According to HSE06 on r2SCAN geometries, an O atom (bonded to 1 In and 2 Ga; 3.53 Å from the defect) at interstitial H (charge -1; as H on metal; nearest metals Zn at 1.7 Å, In at 1.8 Å, Zn at 2.9 Å, In at 3.2 Å and Ga at 3.3 Å) in low-density non-crystalline InGaZnO4 (mass density 4.75 g/cm³) (remark: such values missed their lab check; a learned potential made the glass; usually not the lowest form at this charge) has a quadrupole coupling C_Q of ¹⁷O of 5.45 MHz.

According to DFT (r2SCAN), a F_i center in aluminum (space group Fm-3m) (under 1 bar each of HF and H2, if no compound forms) (remark: not checked against measurements) has a log10 of the solubility in F atoms per host atom (100 °C) of -12.2, a log10 of the solubility in F atoms per host atom (400 °C) of -8.4 and a log10 of the solubility in F atoms per host atom (800 °C) of -6.6.

At the HSE06 ΔSCF on r2SCAN+rVV10 geometries level, a C atom (in a molecule with no bond to the surface; bonded to 2 H and 2 C; one of 2 alike) of intact adsorbed 3-hexyne on α-cristobalite SiO2(101) with 4.9 Q³ silanols/nm² (coverage 0.61 per nm²) (remark: not checked against measurements) shows a core-level C 1s binding-energy shift (relative to C bonded to 2 H and 2 C in gaseous hexyne) of -0.32 eV.

At the LAK on r2SCAN geometries level, S-doped InAs (F-43m, 6.6×10²⁰ cm⁻³, 3.7% of As sites substituted) (periodic array of neutral dopants, at the undoped r2SCAN+rVV10 lattice, no spin-orbit coupling) (remark: not checked against measurements) shows a number of free electrons per dopant of 1.

According to harmonic transition-state theory on rev-vdW-DF2, *CH2C(CH2)O → *CH2C(CH)O + *H over Ir(111) (remark: this method missed its lab check on barriers) has a log10 of the forward rate constant in s⁻¹ (200 °C) of 3.6, a log10 of the forward rate constant in s⁻¹ (300 °C) of 5.4, a log10 of the forward rate constant in s⁻¹ (400 °C) of 6.7 and a log10 of the backward rate constant in s⁻¹ (300 °C, per site at unit coverages) of 8.1.

According to HSE06 on r2SCAN geometries, a Ga atom (neighbours O at 1.80, 1.84, 1.88 and 1.88 Å; nearest metal Zn at 2.83 Å; 2.07 Å from the defect) at an O vacancy (charge +2; the missing O was bonded to 3 In and 1 Ga; nearest metals Ga at 2.1 Å, In at 2.5 Å, In at 2.5 Å, In at 2.7 Å and In at 3.3 Å) in a-InGaZnO (In:Ga:Zn = 3:1:1) (remark: such values missed their lab check; a learned potential made the glass) has a quadrupole coupling C_Q of ⁷¹Ga of 34.0 MHz and a field-gradient asymmetry η of 0.31.

At the optB88-vdW//rev-vdW-DF2 level, the reaction acac* → CH3C(O)CC(CH3)O* + H* on Mo(110) (acac: acetylacetonate) (remark: the same calculation in rev-vdW-DF2 missed its lab check) shows an activation barrier from the adsorbed reactant of 0.60 eV.

According to DFT (PBEsol), the Σ19 (331)[1-10] symmetric tilt grain boundary in fcc Rh (remark: not checked against measurements) has a work of separation of 4.15 J/m².

At the ωB97X-D3(BJ) level, the transition state of the gas-phase reaction Si(CH3)2(N(CH3)2)2 + cyclo[NHSiH2NHSiH2] → Si(CH3)2(N(CH3)2)(NHSiH2NHSiH2N(CH3)2) (singlet path; second reactant: a molecular model of a silazane ring of two Si; surface modeled: silicon nitride) shows a Si-N distance (longer forming bond) of 1.86 Å and a Si-N Mayer bond order (longer forming bond) of 0.86.

At the RPBE//rev-vdW-DF2 level, CH2C(O)CHCC(CC)CC/Ru(10-11) (remark: the same calculation in rev-vdW-DF2 missed its lab check) shows a formation energy (against CH4(g), H2O(g) and H2(g)) of 13.45 eV.

According to ωB97X-D3(BJ), gaseous Ge(OEt)4⁻ (doublet, anion of: tetraethoxygermane) (remark: the ion is at best metastable) has a shortest Ge-O distance (center to ligand) of 1.831 Å, a longest Ge-O distance (center to ligand) of 1.920 Å, a smallest O-Ge-O angle of 91 degrees and a largest O-Ge-O angle of 170 degrees.

At the RPBE level, nickel monosilicide (space group Pnma) (MnP-type structure, axes b < a < c, in shear on (010) along [100], other stresses relaxed) (remark: the same calculation in r2SCAN missed its lab check; not well converged with the k-mesh, so an early peak may not be real) shows an ideal shear strength (first peak of the true stress) of 13.5 GPa.

At the DFT-LDA level, wurtzite Al0.67Sc0.33N doped with 8.33% La on the cation sites ((0001) film at +1% biaxial strain, one quasi-random Al28Sc16La4N48 cell) (remark: not checked against measurements) shows a lattice constant a of 3.341 Å and a lattice constant c of 4.958 Å.

At the HSE06//r2SCAN+rVV10 level, fluorinated monoclinic HfO2(001), with 7.6 bridging F per nm² (remark: one of several forms of this termination; the surface is metastable, as it has a lower form; a thin slab's edges, which may be those of its other face) shows a valence band maximum relative to the vacuum level of -8.86 eV and a conduction band minimum relative to the vacuum level of -2.90 eV.

According to HSE06 on r2SCAN+rVV10 geometries, polar orthorhombic (space group No. 29) HfO2 co-substituted with La (3.12% of cation sites) and Sc (3.12% of cation sites) plus compensating O-site vacancies (1.56% of O sites) (stress-free, one quasi-random Hf30LaScO63 cell, uniform polarization reversal through the tetragonal structure) (remark: not checked against measurements; the tetragonal structure is distorted) has a switching barrier of 58.7 meV per formula unit.

At the DFT-LDA level, Gd-substituted polar orthorhombic Hf0.5Zr0.5O2 with Gd on 6.25% of cation sites and 1.56% of the O sites vacant to compensate it ((001) film at -2% biaxial strain, one quasi-random Hf15Zr15Gd2O63 cell, single domain, axis 1 the long one and 3 along the polarization as counted from fluorite) (remark: not checked against measurements) shows an elastic constant C44 of 87 GPa, an elastic constant C55 of 91 GPa and an elastic constant C66 of 134 GPa.